Formula & Theory & E$_{form}$ [eV per atom] \\
\hline
D022 Al$_3$Nb & DFT (PBEsol) & -0.43 \\